| Formula | Symmetry | Functional | Equilibrium volume V_0 within the random phase approximation (RPA) [Å³/atom] |
|---|---|---|---|
| Li8TiO6 | P63cm | the RPA on the volume (on r2SCAN's orbitals) | 9.46 |